First-principles data

Calculations on AgCuF6(11-20) [R-3, No. 148] (5.2 Å thick film) with PBEsol yield a surface energy of 0.4 J/m2.
Calculations on neutral Mn on the Sc site in Sc2MnTeO8 [Cmmm, No. 65] (supercell size: 24 atoms) with GW (G₀W₀@r2SCAN) yield a calculated widest gap near the Fermi level of 0.944 eV and a calculated gap between filled and empty levels of 0.944 eV.
With HSE06, we obtain for a neutral Sn vacancy in MgGaSnN3 [Cc, No. 9] (36-atom supercell, elemental reference states) a formation energy of 7.6 eV.
With PBEsol, we obtain for Ni3AgSn2Sb [Cm, No. 8] a volume of 17 Å³/atom.
Calculations on Mg on the Ag site in Sc4Ag2CuAl [R-3m, No. 166] (sublattice concentration 1/8) with HSE06 yield a density of states within about 0.4 eV of the Fermi level of 0.562 states/eV per atom.
Calculations on Mg2IrCuO6 [R3] with r2SCAN+rVV10 yield a density of states within about 0.4 eV of the Fermi level of 0.559 states/eV per atom.
With PBEsol, we obtain for Ba6Au3SbAs2 [Immm, No. 71] (remark: doubtful) a mean electronic relative permittivity of 21.60 and a long-wavelength refractive index (mean over directions) of 4.648.
With LDA, we obtain for Au8In2Ge(001) [Immm, No. 71] (17.7 Å thick film) a calculated band gap of 0.0 eV.